DFT results

## niocalite Ca₇NbSi₄O₁₇F
r²SCAN results
powder d: 0.20 pm/V
largest d with pump and harmonic polarised alike: 0.28 pm/V
Miller ratio: 0.026 pm/V

## Rb₂MgFeH₆ (space group P3̄m1)
r²SCAN results
rms displacement along one axis at 0 K (Rb): 0.055 Å
rms displacement along one axis at 0 K (Mg): 0.059 Å
rms displacement along one axis at 0 K (Fe): 0.047 Å
rms displacement along one axis at 0 K (H): 0.142 Å